{"compound": "HgZnSn₂Sb₄", "space_group": "I4̄", "system": "(213) surface plane", "method": "r²SCAN+rVV10", "surface energy [J/m²]": 0.6}
{"compound": "V₅Si₃", "space_group": "I4/mcm", "system": "(001) surface plane", "method": "PBEsol", "surface energy [J/m²]": 2.6}
{"compound": "CaU₂O₆", "space_group": "Immm", "system": "(110) surface plane", "method": "r2SCAN", "surface energy [J/m²]": 0.6}
{"compound": "Nb2FeB2", "space_group": "P4/mbm", "system": "(301) surface", "method": "r2SCAN", "surface energy [J/m²]": 3.3}
{"compound": "Al3O3N", "space_group": "R-3m", "system": "(10-10) surface", "method": "r2SCAN", "surface energy [J/m²]": 2.1}
{"compound": "SrCu₂Ga", "space_group": "R3̄m", "system": "(0001) surface plane", "method": "PBEsol", "surface energy [J/m²]": 0.8}
{"compound": "FeB-type LaCu", "system": "(211) surface plane", "method": "r2SCAN", "surface energy [J/m²]": 1.0}
{"compound": "SrMgPd", "space_group": "Pnma", "system": "(112) surface plane", "method": "r2SCAN", "surface energy [J/m²]": 0.7}
{"compound": "C14 TaMn₂", "system": "(101̄1) surface plane", "method": "r2SCAN", "surface energy [J/m²]": 2.7}
{"compound": "La4Ni2Ru", "space_group": "I-42d", "system": "(110) surface, no spin", "method": "r²SCAN+rVV10", "surface energy [J/m²]": 0.9}
{"compound": "Sr2AgScO4", "space_group": "P4/mmm", "system": "(201) surface", "method": "r2SCAN", "remark": "may be polar", "surface energy [J/m²]": 0.9}
{"compound": "L12 Ni₃Ga", "system": "(110) surface plane", "method": "r2SCAN", "surface energy [J/m²]": 2.2}